Computed values

InPu (space group P4/mmm, no. 123) by BLYP -> density of states within about 0.2 eV of the Fermi level 2.264 states/eV per atom, mean Fermi velocity 1.788 10⁵ m/s, spin polarisation near the Fermi level 79.25 %, largest spin moment on one atom 5.471 μB
Pt3Mo (space group I4/mmm, no. 139), (100)-oriented surface, 7.7 Å thick film by BLYP -> density of states within about 0.2 eV of the Fermi level 0.867 states/eV per atom